DFT results

formula; symmetry; system; theory; remark; result
Fe1 Mn1 O6 Sb2; #8; -; PBEsol+U; -; "density of states within about 0.2 eV of the Fermi energy 0.180 states/eV per atom; electron spin polarization in an energy window around EF -21.96 %; max. atomic spin moment ms 4.335 μB"
C1 N4 Si2; #41; +2.4% biaxial strain parallel to (001); DFT-PBE; doubtful; hole effective mass (harmonic mean over directions) 1.742 m₀